r²SCAN+rVV10 with HSE06 band edges predicts that F on the O site (F_O) in palladium(II) nitrate (Pd(NO3)2) in P21/c, monoclinic (4e (0.03, 0.19, 0.21), μi from equilibrium with the host's decomposition phases) (remark: further charges may be stable) has a formation energy (charge 0, Fermi level at VBM) of 1.48 eV and a formation energy (charge -1, Fermi level at VBM) of 3.49 eV.
r²SCAN+rVV10 with HSE06 band edges gives a Rb-on-Cd antisite defect (Rb_Cd) in rubidium cadmium chloride (RbCdCl3) in Pnma, orthorhombic (at the allowed chemical potentials that minimize its formation energy) (remark: further charges may be stable) a formation energy (charge +2, Fermi level at VBM) of 1.97 eV, a formation energy (charge +1, Fermi level at VBM) of 2.32 eV, a formation energy (charge 0, Fermi level at VBM) of 1.76 eV and a formation energy (charge -1, Fermi level at VBM) of 3.54 eV.